Computed values

When a two-dimensional structure of platinum(IV) sulfide (PtS$_2$) (biaxially strained in plane by +4.8%) is calculated with LDA, the electron affinity (EA) is 5.00 eV. We ran GGA-PBEsol on PtZnAl$_2$ in #164 and found that its V/N is 17.3 Å^3/atom.